First-principles data

When a Cl atom occupying an O lattice site (Cl_O) (next to 2 Zr) in Ba2NbO6Zr (P4/mmm, no. 123) (dopant: Cl, 8.33%) is calculated with LAK, the density of states within about 0.4 eV of the Fermi energy is 0.256 states/eV per atom.
When a Nb atom occupying a Mo lattice site (Nb_Mo) in GeMoSi3W (P4mm, no. 99) (sublattice concentration 1/4) is calculated with LDA, the ΔE_sub is 0.00 eV.
When Se3TeW2 (Pmc21, no. 26) is calculated with PET-OMat-S+D3(BJ) (machine-learned potential), the lowest Γ-point phonon frequency excluding acoustic modes (imaginary reported as negative) is 20.70 cm-1.
We ran MEAM (force field) on CoFe2Ni (I-4m2, no. 119) and found that its K0 is 197 GPa.
When the (10-10) surface plane of lonsdaleite (C) (P63/mmc, no. 194) (H-terminated 17.4 Å slab) is calculated with PET-OMat-S (machine-learned potential), the γ (relative to bulk and molecular H2) is -0.875 J/m^2.
When Ta2Nb2C3 (R3m) is calculated with PET-OMAD-S (machine-learned potential), the C44 is 26.19 GPa.
We ran LDA on a sheet of HfSTe (P3m1) (2 layers) (remark: doubtful) and found that its electron work function is 5.10 eV.
When CoNiPt2 (Pmmm, no. 47) is calculated with PBE, the cell length a is 2.703 Å, the unit cell dimension b is 3.676 Å, the unit cell dimension c is 5.410 Å, the theoretical density is 15.69 g cm⁻³, the mean nearest-neighbour distance is 2.651 Å and the minimum nearest-neighbour distance is 2.651 Å.
When a Pb atom occupying an In lattice site (Pb_In) in Al3GaInN5 (R3m, no. 160) (sublattice concentration 1/4) is calculated with HSE06, the calculated widest gap in the density of states around EF is 0.719 eV, the calculated gap between the highest occupied and lowest unoccupied levels is 0.544 eV, the M_tot per cell is 0.998 μ_B and the maximum atom-resolved spin moment is 0.288 μ_B.
We ran r2SCAN on a Ta atom occupying a Nb lattice site (Ta_Nb) (site 1 of 2) in N3Nb2V (P-6m2, no. 187) (dopant: Ta, 25%) and found that its cell length a is 2.892 Å, its unit cell dimension c is 16.80 Å, its average distance from the dopant site to its 6 nearest neighbors is 2.207 Å and its lattice volume change on a per-atom basis is 0.001 %.
When the (001) surface plane of N5Sb3 (Cmcm, no. 63) (t_film = 15.6 Å) is calculated with PBEsol, the surface energy per unit area is 1.69 J/m^2.
When the (110) surface of 3C-SiC (F-43m) (7.7 Å film, hydrogen-capped) is calculated with HSE06@PBE, the calculated bandgap energy is 3.03 eV. When bulk SiC (cubic, F-43m) is measured, the band gap is 2.39 eV (300 K).